With r²SCAN+rVV10, we obtain for a free-standing (011) film of 8 cation layers cut from monoclinic (P21/c) HfO2 (in-plane lattice relaxed, with areas as cut, bare) (remark: not checked against measurements; the k-mesh can miss a band edge) an ionisation energy (mean of both faces) of 6.42 eV, an electron affinity (mean of both faces) of 1.88 eV and a calculated band gap (counting any surface states) of 4.5 eV. With r²SCAN+rVV10, we obtain for a free-standing (100) film of 3 cation layers cut from monoclinic (P21/c) Hf0.5Zr0.5O2 (Hf and Zr in alternate planes, bare) (remark: not checked against measurements; it may have no barrier to the lower form; only metastable; the k-mesh can miss a band edge) an ionisation energy (face with the higher vacuum level) of 6.85 eV, an ionisation energy (face with the lower vacuum level) of 5.70 eV, an electron affinity (face with the higher vacuum level) of 3.61 eV, an electron affinity (face with the lower vacuum level) of 2.46 eV and a calculated band gap (counting any surface states) of 3.2 eV. With one-shot HSE06 on r²SCAN+rVV10 orbitals and geometries, we obtain for free-standing α-Al2O3 in the corundum structure (R-3c, (0001) slab, thickness = 6 cation layers) (indexing cell: 4.8 × 4.8 × 13.0 Å, adsorbates: none) (remark: not checked against measurements; the k-mesh can miss a band edge) an ionisation energy (mean of both faces) of 7.48 eV, an electron affinity (mean of both faces) of 1.21 eV and a calculated band gap (counting any surface states) of 6.3 eV. With one-shot HSE06 on r²SCAN+rVV10 orbitals and geometries, we obtain for an unsupported (011) nanosheet comprising 8 cationic layers of orthorhombic Pca21-ZrO2 (polar along c, each face carrying 4 H2O per 38 Å² cell, with 1 H⁺ fewer on the positive face and 1 more on the negative face) (remark: this method missed its lab check; some molecules are loosely bound and turn easily; sensitive to the arrangement of H; the k-mesh can miss a band edge) an ionisation energy (from the bulk band edge, polarization's positive face) of 7.80 eV and an ionisation energy (from the bulk band edge, polarization's negative face) of 6.86 eV. Calculations on an isolated SnO2(001) slab of 7 cation planes built from the α-PbO2-like Pbcn phase (indexing cell: 4.7 × 5.7 × 5.2 Å, adsorbates: none) with one-shot HSE06 on r²SCAN+rVV10 orbitals and geometries (remark: not checked against measurements; the k-mesh can miss a band edge) yield an ionisation energy (mean of both faces) of 8.42 eV. Calculations on a free-standing brookite TiO2 nanosheet with (100) faces and 6 cation layers (NH3 adsorbed on both surfaces at 1 per 28 Å² each, indexed to lattice parameters 9.2, 5.4 and 5.1 Å) with one-shot HSE06 on r²SCAN+rVV10 orbitals and geometries (remark: not checked against measurements; sensitive to the arrangement of H; the k-mesh can miss a band edge) yield an ionisation energy (mean of both faces) of 6.88 eV.